Simulation summary

Formula & Symmetry & System & Functional & Result \\
\hline
B31 NiSi & - & +2.4% biaxial strain in the (001) plane, other dimensions held & GGA-PBEsol & electronic DOS in a window of about ±0.2 eV centered on the Fermi energy 0.256 states/eV per atom; strain energy per atom 17.27 meV atom⁻¹; average in-plane normal stress (+ tensile, − compressive) 9.405 GPa \\
PbCdSSe & Pmm2 & - & GGA-PBE & electronic DOS in a window of about ±0.2 eV centered on the Fermi energy 0.049 states/eV per atom \\
W$_2$Cu$_3$Co$_3$ & Amm2 & - & DFT-LDA & electronic DOS in a window of about ±0.2 eV centered on the Fermi energy 0.855 states/eV per atom \\
Cu$_6$AlSn & Pmm2 & - & r²SCAN+D3(BJ) & electronic DOS in a window of about ±0.2 eV centered on the Fermi energy 0.264 states/eV per atom \\